First-principles data

Within PBEsol, CuPt-ordered In2AsSb in #160 is found to have a density of 5.650 g/cm³, a mean distance to the nearest neighbour of 2.684 Å, a lattice constant a of 4.456 Å, a lattice constant c of 21.86 Å and a mean distance from the In site to its 4 nearest neighbours of 2.732 Å. Within PBEsol, Ga5P2As2Sb in #44 is found to have a density of 4.997 g/cm³, a mean distance to the nearest neighbour of 2.434 Å, a lattice constant a of 4.004 Å, a lattice constant b of 4.004 Å, a lattice constant c of 28.28 Å and a mean distance from the Ga site to its 4 nearest neighbours of 2.453 Å.